Computed values

At the r2SCAN + harmonic transition-state theory level, a twofold-coordinated N with a dangling bond (bonded to two Si) near the Si<sub>2</sub>N<sub>2</sub>O/Si(001) interface (4.6 Å into the amorphous Si2N2O from interface 1, total charge 0, reaction: N• + H2 → N-H + H) (remark: one path at one site in one model; only H's modes are counted; no tunnelling; not checked against measurements) shows a kinetic isotope effect on the reverse rate, hydrogen over deuterium (at 125 °C) of 2.3 and a kinetic isotope effect on the reverse rate, hydrogen over deuterium (at 400 °C) of 1.8.
According to ωB97M-V//r2SCAN+rVV10, H<sub>2</sub>O adsorbed on a β-Si<sub>3</sub>N<sub>4</sub>(0001) surface terminated with 6.0 NH<sub>2</sub> nm⁻² and 6.0 NH nm⁻² (molecularly adsorbed at 0.67 per nm²) (remark: not checked against measurements) has an adsorption energy (negative if bound) of -0.50 eV.
At the r2SCAN+rVV10//rev-vdW-DF2 level, H<sub>2</sub>* dissociation to 2 H* on Mo(110) pre-covered with 3.6 Br atoms/nm² (surface cell area 1.12 nm²) (remark: the same calculation in rev-vdW-DF2 missed its lab check on clean surfaces' barriers) shows an activation barrier from the adsorbed reactant of 0.06 eV, a reverse activation barrier from the separately adsorbed products of 1.20 eV, an energy of the transition state relative to the gas-phase reactant of -0.38 eV and an energy of the transition state less that on the clean surface, both relative to the gas of 0.07 eV.
At the B2GP-PLYP-D3(BJ)//ωB97X-D3(BJ) level, gaseous P(OMe)2 (name: dimethoxophosphorus) (remark: not checked against measurements) shows a vertical ionization energy of 7.53 eV, an adiabatic ionization energy of 6.41 eV, a vertical electron affinity of 0.19 eV, an adiabatic electron affinity of 0.48 eV and an anion vertical detachment energy of 0.71 eV.
According to HSE06 on r2SCAN+rVV10 geometries, wurtzite Ga<sub>0.75</sub>Sc<sub>0.25</sub>N doped with 16.7% La on the cation sites (unstressed, one Ga<sub>28</sub>Sc<sub>12</sub>La<sub>8</sub>N<sub>48</sub> SQS, uniform polarity inversion across the flat-layer hexagonal state) (remark: not checked against measurements) has a switching barrier of 219.3 meV per formula unit.
According to PBE0-D3(BJ), gaseous Nb(iPr)F4 has a Nb-C distance (centre to ligand) of 2.139 Å, a shortest Nb-F distance (centre to ligand) of 1.844 Å, a longest Nb-F distance (centre to ligand) of 1.872 Å, an intrinsic atomic orbital charge on the central Nb of 2.00 e and a Bader charge on the central Nb of 2.83 e.
At the rev-vdW-DF2 level, an ordered monolayer of the amine C6H7N (R-NH2 → RNH2*, R = phenyl) on bare Ru(0001) (3.97 molecules per nm², 2 per cell) (remark: not checked against measurements) shows a reaction energy per molecule (from the uncoated surface and the gas, negative if favourable) of -1.23 eV, a reaction energy per area (from the uncoated surface and the gas, negative if favourable) of -4.9 eV/nm² and a work function of the uncoated surface of 5.34 eV.
At the HSE06 on r2SCAN geometries level, an In atom (bonded to 5 O at 2.08 to 2.22 Å) in low-density amorphous InGaZnO<sub>4</sub> (4.75 g/cm³) (defect-free, melt-quenched sample 4) (remark: such values missed their lab check, which had only other elements; a learned potential made the glass) shows a quadrupole coupling C_Q of ¹¹⁵In of -284 MHz.
At the r2SCAN+rVV10//rev-vdW-DF2 level, dissociation of adsorbed HCO into CH* and O* on Si-terminated NiSi<sub>2</sub>(111) (remark: the same calculation in rev-vdW-DF2 missed its lab check) shows an activation barrier from the adsorbed reactant of 1.43 eV.
According to rev-vdW-DF2//r2SCAN+rVV10, ethanol adsorbed on amorphous WO<sub>3</sub> with 4.1 OH/nm² (model of the native oxide on W) (1.46 nm² supercell) (remark: not checked against measurements; one patch of a glass that a learned potential made) has a molecular adsorption energy (negative if bound) of -0.89 eV.
At the transition-state theory on optB88-vdW//r2SCAN+rVV10 level, MoCl5 adsorbed on a full inhibitor layer of ethanol (bound by EtOH + OH* → C2H5O* + H2O; 3.4 per nm²) on a-SiO<sub>2</sub> with a surface OH coverage of 4.1 per nm² (1.45 nm² supercell, gas pressure 10 Pa) (remark: not checked against measurements; one patch of a glass that a learned potential made; the slab has a lower form; with estimated vibrations) shows a log10 of the equilibrium fractional coverage by the intact molecule, ignoring reactions (400 °C) of -7.2.
At the r2SCAN+rVV10 level, SiH2(NHtBu)2 adsorbed on bare C54-TiSi2(001) (molecularly adsorbed at 0.64 per nm²) (remark: the thin slab distorts; the surface is metastable, as it has a lower form; at best metastable, as a reacted form is lower in r2SCAN+rVV10) shows a net Bader charge on the adsorbate of -0.74 e and a work function change on adsorption of -0.72 eV.